* AlGa5P3As3 (No. 156): DSH theoretical widest gap near the Fermi level 1.880 eV, theoretical gap between filled and empty levels 1.880 eV
* BaHBr2 (No. 10), Sr on the Ba site (10-fold site), 1 in 8: DFT (PBEsol) theoretical widest gap near the Fermi level 4.501 eV, theoretical gap between filled and empty levels 4.501 eV
* MgIn2Se4 (P-42m), Br substituting for Se, 1 in 16: DFT-LDA theoretical widest gap near the Fermi level 0.828 eV, theoretical gap between filled and empty levels 0.000 eV
* skutterudite iridium triarsenide: B3LYP theoretical widest gap near the Fermi level 1.071 eV, theoretical gap between filled and empty levels 1.071 eV
* Dion–Jacobson Nb2BiCsO7, neutral O self-interstitial, 44-atom cell: HISS theoretical widest gap near the Fermi level 4.546 eV, theoretical gap between filled and empty levels 4.546 eV
* Cu2AgPS4 (No. 31), Co on the Ag site, 1 in 4: hybrid DFT (HSE06) theoretical widest gap near the Fermi level 1.798 eV, theoretical gap between filled and empty levels 1.798 eV, net spin moment of the cell 2 μB, largest spin moment on one atom 1.862 μB
* KNaWO2F4 (P4/nmm), N substituting for O (site 1 of 2), 25% N: DFT (PBEsol) (remark: doubtful) theoretical widest gap near the Fermi level 1.464 eV
* diantimony tritelluride (Sb2Te3), freestanding sheet: TASK theoretical widest gap near the Fermi level 1.159 eV, theoretical gap between filled and empty levels 1.159 eV